Computed values

compound  case  functional  remark  coverage-induced change in adsorption energy from the clean surface (positive if weaker) [eV]
TiCl4 adsorbed on Si-terminated C54-TiSi2(111) precovered with 17.6 H per nm²  1.36 nm² cell  optB88-vdW//rev-vdW-DF2  the same calculation in rev-vdW-DF2 missed its lab check on clean surfaces; the surface itself rearranges; the layer has a lower arrangement that the search missed; the search may have missed a lower arrangement of the layer; may include a further rebuilding of the surface; it binds differently on the clean surface  0.23
H(ads) on Ru(0001) predosed with Si to 12.6 atoms per nm²  surface cell area 1.59 nm²  rev-vdW-DF2  this method missed its lab check on clean surfaces; an adsorbed state may be short-lived; the layer has a lower arrangement that the search missed; the search may have missed a lower arrangement of the layer; the clean surface's cell may differ in width  0.04
CH3CH2I adsorbed on Ir(111) precovered with 2.5 Me-amd per nm²  1.61 nm² cell, Me-amd: N,N'-dimethylacetamidinate  optB88-vdW//rev-vdW-DF2  the same calculation in rev-vdW-DF2 missed its lab check on clean surfaces; the clean surface's cell may differ in width  0.33
Ru(dmbd)(CO)3 adsorbed on Al-terminated RuAl(100) precovered with 1.2 dmbd per nm²  1.61 nm² cell, dmbd: 2,3-dimethylbutadiene  optB88-vdW//rev-vdW-DF2  the same calculation in rev-vdW-DF2 missed its lab check on clean surfaces; it binds differently on the clean surface  -0.15
Ni(CH2CHCH2)2 adsorbed on Ni-terminated δ-Ni2Si(100) (axes b < a < c) precovered with 2.9 N(CH3)2 per nm²  1.05 nm² cell  RPBE//rev-vdW-DF2  the same calculation in rev-vdW-DF2 missed its lab check on clean surfaces; the layer rearranges into a higher form than its reference, and a lower one may exist; an adsorbed state may be short-lived; it binds differently on the clean surface  2.25
SiHCl3 adsorbed on Ni/Si-terminated NiSi(111) precovered with 1.3 iPr-amd per nm²  1.54 nm² cell, iPr-amd: N,N'-diisopropylacetamidinate  r2SCAN+rVV10//rev-vdW-DF2  the same calculation in rev-vdW-DF2 missed its lab check on clean surfaces; the clean surface's cell may differ in width  -0.08
MoF4 adsorbed on silicon-terminated Mo3Si(110) after deposition of 17.7 at./nm² of silicon  surface cell area 1.35 nm²  RPBE//rev-vdW-DF2  the same calculation in rev-vdW-DF2 missed its lab check on clean surfaces; the surface itself rearranges; a bond is so stretched that an adsorbate may be little more than its pieces; the search may have missed a lower arrangement of the layer; the clean surface was searched harder than the layer  1.23
RhCl3 adsorbed on Rh(111) with an Cl precoverage of 6.0 nm⁻²  surface cell area 1.01 nm²  rev-vdW-DF2  this method missed its lab check on clean surfaces; an adsorbed state may be short-lived; it may split as it lands  2.02
adsorbed ScI3 on Al3Sc(111) (mixed Al/Sc termination, CH3 precoverage 8.6 nm⁻²)  surface cell area 1.16 nm²  r2SCAN+rVV10//rev-vdW-DF2  the same calculation in rev-vdW-DF2 missed its lab check on clean surfaces; it binds differently on the clean surface  2.16
CH on the Si-precovered (14.5 atoms nm⁻²), Si-terminated tetragonal WSi2(112) surface  surface cell area 1.24 nm²  RPBE//rev-vdW-DF2  the same calculation in rev-vdW-DF2 missed its lab check on clean surfaces; the surface itself rearranges; the search may have missed a lower arrangement of the layer  -0.32
MoO2Cl2 adsorbed on Mo(110) precovered with 3.6 C2H5 per nm²  1.12 nm² cell  RPBE//rev-vdW-DF2  the same calculation in rev-vdW-DF2 missed its lab check on clean surfaces; the layer rearranges into a higher form than its reference, and a lower one may exist; it may split as it lands  0.54
SiH2I2 adsorbed on Si-terminated NbSi2(10-12) precovered with 6.5 Br per nm²  1.53 nm² cell  rev-vdW-DF2  this method missed its lab check on clean surfaces; the surface itself rearranges; an adsorbate has partly split; an adsorbed state may be short-lived; it may split as it lands; it binds differently on the clean surface  1.11
Si3H8 adsorbed on the Co/Si-terminated (100) surface of CoSi at an acetylacetonate precoverage of 2.6 nm⁻²  1.56 nm² cell, acac: acetylacetonate  optB88-vdW//rev-vdW-DF2  the same calculation in rev-vdW-DF2 missed its lab check on clean surfaces; an adsorbate has partly split; it may split as it lands; an adsorbed state may be short-lived; the clean surface's cell may differ in width  1.74